Calculated properties

Formula & System & Theory & Remark & Result \\
\hline
extra O atom at an interstitial site in an m-HfO2(010) stack between TiN(001) electrodes that already holds 3.7 more O per nm² & in monoclinic HfO2, 6.7 Å from the outermost electrode plane at interface 1, 9.4×10¹³ cm⁻² & LAK & one site in one model & charge state at the electrode's Fermi level -2 e; number of Bader electrons that the electrode gains from the defect -0.87; Bader charge of the O atom -1.38 e \\
an O vacancy in a stack of amorphous SiO2 between TiN(001) electrodes with 1.7 more O per nm² & 6.2 Å from the electrode's outer plane at interface 2, in the amorphous SiO2, at a site bonded to 2 Si, 8.6×10¹³ per cm² & HSE06 & one site in one model & charge state at the electrode's Fermi level 0.00 e; number of Bader electrons that the electrode gains from the defect -0.01; shortest distance across the vacancy, Si-Si 2.46 Å \\
N_O in an amorphous-Al2O3 stack between TiN(001) electrodes carrying 5.2×10¹⁴ additional O per cm² & in a-Al2O3, 5.3 Å from the outermost atomic plane of the electrode at interface 1, coordinated by 3 Al, 8.6×10¹³ cm⁻² & LAK & one site in one model; the defect moves or rebonds away from this site & charge state at the electrode's Fermi level 2 e; number of Bader electrons that the electrode gains from the defect 0.74; Bader charge of the N atom -0.83 e \\
Al on Hf's site in a stack of monoclinic HfO2(010) between Mo(110) electrodes & 8.2 Å from the electrode's outer plane at interface 1, in the monoclinic HfO2, at a site bonded to 7 O, 9.4×10¹³ per cm² & HSE06 & one site in one model & charge state at the electrode's Fermi level -1 e; number of Bader electrons that the electrode gains from the defect -0.25; length of the Al atom's shortest bond, to O 1.830 Å; Bader charge of the Al atom 2.58 e \\